Calculated properties

According to r²SCAN, CoNb2N3 (P-62m) (remark: the magnetic order is undecided) has a largest atomic moment of 1.81 μB, a magnetisation of 0.32 T and a size of the spin polarisation at Fermi level of 25 %.

According to HSE06 fit to orders, TiV2O4 (P-3m1) (transition: Néel) has a Curie-Weiss temperature by the fit to orders in HSE06 of -615 K.

At the r²SCAN level, Pd7RhSe8 (P-4) shows a density of 7.67 g/cm³, an energy above competing phases of 51 meV/atom, a cohesive energy of 3.75 eV/atom and a states at Fermi level of 0.06 per eV per atom.

At the r2SCAN+rVV10 level, wurtzite CdTe (P63mc) shows a density of 5.75 g/cm³, an energy above competing phases of -289 meV/atom and a cohesive energy of 2.41 eV/atom. When it is measured, the density is 5.9 g/cm³ (wurtzite, 300 K). When CdTe (zincblende, F-43m) is measured, the cohesive energy is 2.08 eV per atom.